Calculated properties

DFT (PBEsol) gives ordered Cs0.25Rb0.5K0.25F (Imm2) a lowest optical phonon at the zone centre (negative if imaginary) of -53.18 cm⁻¹, a mean electronic relative permittivity of 2.180 and a long-wavelength refractive index (mean over directions) of 1.476.